Within RPBE, Mo at the Cu Σ11 (113) symmetric tilt GB with [1-10] tilt axis (fcc) (Γ = 1/0.85 atoms/nm²) (remark: only its sign in r2SCAN was checked against measurements) is found to have a ΔW_sep per solute atom (Rice-Wang), solute at the most stable site of either fracture surface, negative for embrittlement of -0.08 eV.